Crystal & Symmetry & Case & Functional & Remark & Result \\
\hline
Ni$_{4}$SnSb & P4mm & +3% shear strain between [001] and [110] & r²SCAN+rVV10 & - & DOS near E$_{F}$ (about ±0.2 eV) 0.651 states/eV per atom; strain energy 1.804 meV/atom; shear stress τ 1.334 GPa \\
SnSb$_{3}$ & R$\bar{3}$m & +2% uniaxial strain along [11-20] & HSE06 & - & calculated bandgap energy 0.00 eV \\
CoNiAl & P3m1 & - & LDA & - & volume 11.4 Å^3/atom \\
Al$_{2}$PAs & R3m & -1.6% biaxial strain in the (10-10) plane & GW (G0W0 from r²SCAN) & - & calculated bandgap energy 2.08 eV \\
RuCu5Al4 & P3m1 & - & PBEsol & - & calculated bandgap energy 0.00 eV \\
xenon & P6$_{3}$/mmc & at 4 GPa & optB88-vdW & - & enthalpy relative to the fcc phase -0.32 meV/atom \\
CaFeAgSi$_{2}$ & I$\bar{4}$m2 & - & PBEsol & not the ground state & DOS near E$_{F}$ (about ±0.2 eV) 0.722 states/eV per atom; spin polarization P close to the Fermi level -29.35 %; largest on-site spin moment 1.910 μB \\
Ge8H19AlCl2N2 & P21 & - & DD-RSH-CAM+SOC & - & calculated minimum direct band gap 5.770 eV \\
ludlockite PbFe$_{4}$As$_{10}$O$_{22}$ & - & +0.5% biaxial strain in the (001) plane & HSE06 & not the ground state & largest on-site spin moment 4.205 μB \\
Fe$_{4}$ZnGa$_{3}$ & R$\bar{3}$m & -0.8% uniaxial strain along [1-100] & PBEsol & - & volume 11.6 Å^3/atom \\
Hf2FeN & R3m & - & PBEsol & - & volume 13.7 Å^3/atom \\
Pb$_{4}$SSe$_{2}$Te & P2/m & - & PBEsol & - & formation enthalpy -0.47 eV per atom \\